First-principles data

RbCrSnSe$_{4}$ [P1], P1-type order, 67% pairs of dissimilar atoms
functional: r2SCAN
remark: doubtful
direction-averaged hole mass m$_{h}$ (harmonic mean): 0.889 mₑ

AlB$_{4}$N$_{5}$ [I$\bar{4}$m2], -1.5% (100) biaxial strain
functional: HSE06
calculated direct band gap: 4.884 eV
strain energy: 9.024 meV/atom
mean biaxial stress (tension positive): -14.66 GPa